Computed values

1. cubic BiNb6Sb (space group Pm-3, cubic): PET-MAD-S 1.6 (machine-learned potential) energy of mixing from Nb3Bi and Nb3Sb in the Pm-3n structure -0.360 meV/atom